DFT results

MoHf2S6 in R-3 by vdW-DF-cx → magnetic moment per atom 0.15 μB per atom
Mg2MnHgTe4 in P3m1, cell parameters taken from Mg2CdHgTe4 by r2SCAN+rVV10 → magnetic moment per atom 0.62 μB per atom
GeCu2O4 in C2/c by B1WC → magnetic moment per atom 0.00 μB per atom
NdNi4Ag in F-43m by OFR2 → magnetic moment per atom 0.30 μB per atom